Simulation summary

Bi2Te3 [R-3m], -2.25% biaxial strain in the (0001) plane; PBE+D3(BJ); length of lattice vector a: 4.285 Å; c lattice constant: 30.90 Å [experimental value: unstrained Bi2Te3 (rhombohedral, R-3m): a = 4.384, c = 30.45 Å (X-ray powder diffraction)]
S2SeSn2Te [P3m1], As(Te) center, 1 in every 4 substituted; PBE+D3(BJ); mean density of states in a window of roughly ±0.4 eV centred on EF: 0.255 states/eV per atom
Nb2TaCN2 [I4mm], S substituting for N (next to 2 Nb and 4 Ta), 1 in 10; r2SCAN; substitutional energy: 1.7 eV
InAlN2 [Pmn21], (010) surface, 5.9 Å film; LDA (remark: doubtful: it includes the strain energy of another functional's geometry); surface energy per unit area: 3.7 J m⁻²